Calculated properties

Within ωB97X-D3(BJ), gaseous Ti(vinyl)(NMe2)3 (name: tris(dimethylamido)(vinyl)titanium) is found to have a Ti partial atomic charge (Hirshfeld) of 0.48 e, a q_Hirshfeld(vinyl) of -0.22 e and a net charge on each dimethylamido ligand from Hirshfeld population analysis of -0.08 e.